DFT results

crystal & system & theory & remark & a_iso(¹¹⁵In) [MHz] & smallest-magnitude eigenvalue of the In-115 hyperfine matrix [MHz] & principal ¹¹⁵In hyperfine coupling constant of intermediate magnitude [MHz] & ¹¹⁵In hyperfine interaction along the principal axis of strongest coupling [MHz] \\
\hline
amorphous form of InGaZnO4 & In atom (neighbours O at 2.01, 2.07, 2.09 and 2.17 Å; nearest metal Ga at 3.34 Å; 3.97 Å from the defect) at interstitial H (charge 0; as H on metal; nearest metals Zn at 1.8 Å, Zn at 2.7 Å, Ga at 3.0 Å, Ga at 3.3 Å and Ga at 3.3 Å) & HSE06 on r2SCAN geometries & a learned potential made the glass; this method's Ga and In couplings were 30 to 70% too small in two measured radicals; the isotropic part lacks core polarization; this form is never the stable one in HSE06 & -7.3 & -5.5 & -8.1 & -8.4 \\